Formula	Symmetry	Case	Functional	Work function [eV]
Sr$_3$Pt$_2$Ga	Pnma	(101) surface	r2SCAN meta-GGA	2.43